Calculated properties

- aqueous half-reaction [RuO2(OH)(H2O)2]⁺ + H2O + 2 e⁻ ⇌ [Ru(OH)5(H2O)]⁻: PBE0-D3(BJ)/SMD//B3LYP-D4 with 12 explicit outer waters (remark: the method's mean absolute error on like measurements is 0.19 V; a closed shell was kept, though an open one is lower) standard redox potential (vs. SHE) 1.02 V
- aqueous half-reaction [RuOF3(OH)(H2O)] + 2 H⁺ + 2 e⁻ ⇌ [RuF3(OH)(H2O)2]: PBE0-D3(BJ)/SMD//B3LYP-D4 with no outer waters (remark: the same calculation in ωB97M-V/SMD missed its lab check; the method's mean absolute error on like measurements is 0.38 V) standard redox potential (vs. SHE) 1.64 V
- the aqueous half-reaction [Mn(HO2)(H2O)5]²⁺ + e⁻ ⇌ [Mn(HO2)(H2O)5]⁺, ligand, in any protonation state: peroxide: ωB97M-V/SMD//B3LYP-D4 with 12 explicit outer waters (remark: the method's mean absolute error on like measurements is 0.19 V; spin-contaminated) standard redox potential (vs. SHE) 0.99 V
- aqueous half-reaction [RuF(H2O)5]²⁺ + e⁻ ⇌ [RuF(H2O)5]⁺: LC-ωPBE-D3(BJ)/SMD//B3LYP-D4 with no outer waters and a literature proton hydration energy (remark: the same calculation in ωB97M-V/SMD missed its lab check; the method's mean absolute error on like measurements is 0.44 V) standard redox potential (vs. SHE) 0.17 V
- aqueous half-reaction [Cu(SO4)(H2O)5] + e⁻ ⇌ [Cu(SO4)(H2O)3]⁻ + 2 H2O, ligand, in any protonation state: sulfate: ωB97M-V/C-PCM//B3LYP-D4 with no outer waters and a literature proton hydration energy (remark: the same calculation in ωB97M-V/SMD missed its lab check) standard redox potential (vs. SHE) 0.46 V
- aqueous half-reaction [VOCl(OH)(H2O)2] + e⁻ ⇌ [VCl(OH)3(H2O)]⁻: r2SCAN-D4/SMD//B3LYP-D4 with 12 explicit outer waters (remark: the method's mean absolute error on like measurements is 0.30 V) standard redox potential (vs. SHE) -0.36 V
- aqueous half-reaction [RuF2(OH)3(H2O)]⁻ + e⁻ ⇌ [RuF2(OH)3(H2O)]²⁻: r2SCAN-D4/SMD//B3LYP-D4 with no outer waters and a literature proton hydration energy (remark: the same calculation in ωB97M-V/SMD missed its lab check; the method's mean absolute error on like measurements is 0.26 V) standard redox potential (vs. SHE) -0.97 V
- aqueous half-reaction [Pt(OH)4(H2O)2] + 2 H⁺ + 2 e⁻ ⇌ [Pt(OH)2(H2O)2] + 2 H2O: r2SCAN-D4/SMD//B3LYP-D4 with no outer waters (remark: the same calculation in ωB97M-V/SMD missed its lab check; the method's mean absolute error on like measurements is 0.26 V) standard redox potential (vs. SHE) 0.75 V